At the r2SCAN+rVV10 level, HgBaKSeSF (0 0 1) [Pmmn] shows an ionization potential of 2.60 eV.
At the r2SCAN meta-GGA level, In2BiO3F3 (0 1 0) [P2/c] shows an ionization potential of 7.98 eV.
According to r2SCAN meta-GGA, double perovskite tricalcium tungstate (0 1 0) has an ionization potential of 6.03 eV.
According to r2SCAN meta-GGA, CuPt-ordered Ga2AsP (11-20) has an ionization potential of 5.31 eV.
According to r2SCAN+rVV10, the (010) surface of Ga3AsSe3 [Cm] has an ionization potential of 5.55 eV.
At the r2SCAN+rVV10 level, the (0001) surface of AlGeS3 [R-3] shows an ionization potential of 6.26 eV.
At the r2SCAN+rVV10 level, MgBa2Cl6 (0001) [P-3] shows an ionization potential of 7.04 eV.
According to r2SCAN meta-GGA, the (0001) surface of PbZrO3 [R-3] has an ionization potential of 5.07 eV.
At the r2SCAN meta-GGA level, the (0001) surface of KNb3Mo2O14 [R-3m] shows an ionization potential of 6.33 eV.
According to r2SCAN meta-GGA, AlGaAc2O6 (2 1 0) [Fm-3m] has an ionization potential of 5.26 eV.
At the r2SCAN meta-GGA level, MgPbAg2S4 (1 0 0) [I-4] shows an ionization potential of 5.52 eV.
According to r2SCAN meta-GGA, Be3MgSiN4 (0 0 1) [P2_1/m] has an ionization potential of 4.71 eV.
According to r2SCAN+rVV10, PbCaS2 (1 0 0) [I4_1/amd] has an ionization potential of 4.61 eV.
According to r2SCAN meta-GGA, Nb12TiIn2O33 (0 1 0) [Cmmm] has an ionization potential of 6.03 eV.
At the r2SCAN+rVV10 level, the (1 0 0) surface of lead sulphide (PbS) [Pnma] shows an ionization potential of 4.67 eV. Measurements on PbS (Fm-3m) find an ionisation energy of 5 eV (photoemission threshold).
At the r2SCAN meta-GGA level, the (001) surface of Sr11As6O2 [P-4m2] shows an ionization potential of 3.09 eV.
According to r2SCAN+rVV10, the (100) surface of MgCd2Se3 [Cmc21] has an ionization potential of 6.37 eV.
At the r2SCAN+U+rVV10 level, CoNi2NaO6 (0 0 1) [C2/m] (non-spin-polarized) shows an ionization potential of 4.51 eV.
According to optB86b-vdW, the (0001) surface of titanium disulphide (TiS2) [P6_3/mmc] has an ionization potential of 6.61 eV.
At the r2SCAN+rVV10 level, PdCdF6 (01-12) [R-3] shows an ionization potential of 9.23 eV.
According to r2SCAN+rVV10, (C6H10N2)Br2 (1 0 -1) [P-1] has an ionization potential of 6.97 eV.
According to r2SCAN meta-GGA, InLa3O6 (1 1 2) [P2_1/c] has an ionization potential of 5.46 eV.
At the r2SCAN meta-GGA level, the (110) surface of La3Y2Al3O12 [Ia-3d] shows an ionization potential of 4.16 eV.
At the r2SCAN+U+rVV10 level, the (001) surface of Ag2CuO4 [I41/a] shows an ionization potential of 6.80 eV.